Compound  Method  Remark  κAF at 600 K [W/(m·K)]
amorphous Si60Al40 oxynitride with 31% N  r²SCAN+rVV10  a learned potential made the glass; this method failed its lab check; its conductivities tend to be low  1.50